At the GGA-PBEsol level, NiAs-type BaO (P63/mmc) (-2.4% uniaxial strain along [1-100]) shows a unit cell dimension a of 3.692 Å, a length of lattice vector c of 6.551 Å, a crystal density of 6.462 g cm⁻³, a mean NN distance of 2.673 Å, a shortest Ba–neighbor distance in the first coordination shell of 2.673 Å and a first-shell Ba bond distance (max.) of 2.720 Å. Experiment gives unstrained BaO (halite, Fm-3m) a density of 6.09 g/cm³ (calculated from molar volume).
At the GGA-PBEsol level, TaNaO2S (P4/mmm) shows a unit cell dimension a of 3.916 Å, a length of lattice vector c of 4.948 Å, a crystal density of 5.863 g cm⁻³ and a mean NN distance of 2.224 Å.
At the GGA-PBE level, NbTaN2 (P-6) shows a unit cell dimension a of 5.235 Å, a length of lattice vector c of 5.838 Å, a crystal density of 10.85 g cm⁻³, a mean NN distance of 2.088 Å, a shortest Ta–neighbor distance in the first coordination shell of 2.042 Å and a first-shell Ta bond distance (max.) of 2.169 Å.
At the PBE+D3(BJ) level, BiSbSTe2 (Cm) (+1.6% biaxial strain in the (100) plane) shows a unit cell dimension a of 19.25 Å, a lattice constant b of 4.260 Å, a length of lattice vector c of 7.391 Å, a crystal density of 6.830 g cm⁻³, a mean NN distance of 2.926 Å and a shortest S–neighbor distance in the first coordination shell of 2.717 Å.